- Mo2Pd9Cu (P4/mmm): DFT-r2SCAN N_4d(EF) of Mo in states/(eV·Mo atom) 1.48, N_4d(EF) of Pd in states/(eV·Pd atom) 0.27, N_3d(EF) of Cu in states/(eV·Cu atom) 0.25